We ran r2SCAN meta-GGA on a hexagonal ScVB$_4$(11$\bar{2}$0) slab [No. 191] (film 6.0 angstroms in thickness) and found that its average DOS within approximately ±0.2 eV of the Fermi level is 0.419 states/eV per atom.

When a $\mathrm{K_{Na}}$ center in cubic NaBi$_2$ [No. 227] (6.25% K doping) is calculated with r2SCAN meta-GGA (remark: doubtful: the k-mesh, or the interpolation on it, may be too coarse), the average distance from the dopant site to its 16 nearest neighbors is 3.966 Å and the volumetric strain based on volume per atom is -1.155 %.

When monoclinic Pt$_2$Pd$_2$Ni$_5$ [No. 12] is calculated with HISS, the calculated band gap E$_g$ is 0.00 eV.

We ran HSE06 hybrid DFT on a tetragonal BaSr$_2$Zn(110) slab [No. 99] (film 11.4 angstroms in thickness) (remark: doubtful) and found that its average DOS within approximately ±0.2 eV of the Fermi level is 1.141 states/eV per atom.

When a neutral C interstitial in MnAl2 [Fddd] (24-atom cell) is calculated with DFT (PBEsol), the average DOS within approximately ±0.4 eV of the Fermi level is 0.509 states/eV per atom, the spin polarisation of the electronic states near the Fermi level is -51.21 %, the net spin magnetic moment per cell is 5.766 Bohr magnetons and the maximum site-projected spin moment is 1.562 Bohr magnetons.

When cubic MnTiF$_6$ [No. 225] is calculated with r2SCAN meta-GGA, the volume is 15.5 Å^3/atom.

We ran DFT (PBEsol) on Zr substituting for Hf in HfPtAl [P-62c] (1 in 12) and found that its average DOS within approximately ±0.4 eV of the Fermi level is 0.415 states/eV per atom.

We ran DFT (PBEsol) on Si substituting for Ga (site 3 of 6) in Ga6AlP6As [R3m] (1 in 18) and found that its calculated largest energy gap near the Fermi level is 0.989 eV and its calculated energy gap between occupied and unoccupied states is 0.000 eV.

When a hexagonal K$_4$MgCdSn$_2$(11$\bar{2}$0) slab [No. 187] (film 7.8 angstroms in thickness) is calculated with HSE12s (remark: doubtful: the gap is so narrow that the bands may be crossed or inverted), the calculated band gap E$_g$ is 0.06 eV.

We ran r²SCAN+rVV10 on tetragonal Ta$_2$VO$_6$ [No. 136] (remark: not the ground state) and found that its maximum site-projected spin moment is 2.212 Bohr magnetons.

We ran DFT (PBEsol) on a monoclinic BeZnTe$_2$(010) slab [No. 8] (film 4.1 angstroms in thickness) and found that its E$_{surf}$ is 0.33 J m⁻².

When a tetragonal YRh$_2$Zn$_4$(100) slab [No. 136] (film 11.0 angstroms in thickness) is calculated with DFT (PBEsol), the E$_{surf}$ is 1.72 J m⁻².

We ran r2SCAN meta-GGA on a $\mathrm{Sn_{B}}$ center in wurtzite BP [No. 186] (1/36 substitution) and found that its cell parameter a is 3.221 Å, its lattice constant c is 5.330 Å, its average distance from the dopant site to its 4 nearest neighbors is 2.334 Å and its volumetric strain based on volume per atom is 2.575 %.

We ran r2SCAN meta-GGA on a neutral As vacancy in H2MnAsO5 [C2/c] (36-atom cell, from the pure elements) (remark: not the ground state) and found that its defect formation enthalpy ΔH$_f$ is 9.63 eV.

When a $\mathrm{Bi_{Te}}$ center (site 2 of 2) in monoclinic Mg$_2$Cd$_2$STe$_3$ [No. 5] (1/12 substitution) is calculated with DFT (PBEsol), the net spin magnetic moment per cell is 1 Bohr magnetons and the maximum site-projected spin moment is 0.290 Bohr magnetons.

When a rhombohedral Ni$_3$Cu$_2$(10$\bar{1}$1) slab [No. 166] (film 6.4 angstroms in thickness) is calculated with r2SCAN meta-GGA (remark: doubtful), the electron work function is 4.52 eV.

We ran DFT-LDA on orthorhombic InCdBr$_3$ [No. 62] and found that its calculated E$_g$^dir is 1.926 eV.

When tetragonal FeRh$_4$ZnSn$_2$ [No. 123] is calculated with DFT (PBEsol), the volume is 14.7 Å^3/atom.

We ran DFT (PBEsol) on InAlGa2P3Sb [Pm] (remark: doubtful: the gap is so narrow that the bands may be inverted) and found that its electron effective mass m* is 0.11 m0.

We ran PBEsol+SOC on S-site N (site 1 of 3) in BaCaGeS4 [No. 11] (site fraction 1/16) and found that its net spin magnetic moment per cell is 1 Bohr magnetons, its maximum site-projected spin moment is 0.493 Bohr magnetons and its maximum absolute local orbital moment is 0.000 Bohr magnetons.

When a tetragonal Ge$_3$Si$_2$C(100) slab [No. 119] (H-passivated thin film, t = 5.5 Å) is calculated with DFT-LDA, the electron affinity χ is 3.81 eV.

We ran r2SCAN meta-GGA on triclinic Ba$_4$Au$_3$ [No. 2] and found that its cell parameter a is 4.779 Å, its lattice parameter b is 8.173 Å and its lattice constant c is 8.931 Å.

When a neutral $\mathrm{In_{i}}$ center in tetragonal PdIn$_6$ [No. 123] (28-atom cell, Pd-rich growth conditions) is calculated with r2SCAN meta-GGA, the defect formation enthalpy ΔH$_f$ is 0.88 eV.

When a rhombohedral Sc$_2$TeS(11$\bar{2}$0) slab [No. 160] (film 5.6 angstroms in thickness) is calculated with DFT (PBEsol), the E$_{surf}$ is 1.05 J m⁻².